formula	symmetry	case	functional	result
Au2RbAs	I4_1/amd	-	r2SCAN+rVV10	crystal density 7.09 g/cm3; formation energy ΔEcp relative to the most competing phases 85 meV/atom; cohesive energy Ec 3.17 eV atom⁻¹
SnSm2S5	Pbam	-	PBE	volume per atom 21.9 Å³ per atom
InTm2	P6_3/mmc	compare: mixture	LDA against the same mixture	LDA energy relative to the mixture of competing phases -24 meV/atom
RhMgCaH5	Imm2	-	r2SCAN	magnetic moment 0.00 μ_B/atom
MoIrAl	F-43m	-	r2SCAN+D4	crystal density 10.26 g/cm3; formation energy ΔEcp relative to the most competing phases 275 meV/atom; D(EF) 0.12 per eV per atom
OsCrPb2O6	P4/mmm	-	r2SCAN+U	largest atomic magnetic moment 2.34 μ_B; saturation magnetic polarisation Js 0.00 T; E(lowest non-FM order) − E(FM) -186 meV per magnetic atom
GaBiO3	Cm	-	r2SCAN	computed min. direct gap 3.45 eV
ThCeO4	P4/nmm	-	r2SCAN	volume per atom 14.0 Å³ per atom